| Compound | Space group | Theory | net magnetic moment μ [Bohr magnetons per atom] |
|---|---|---|---|
| LiLaSn | P6₃/mmc | DFT-r2SCAN | 0.00 |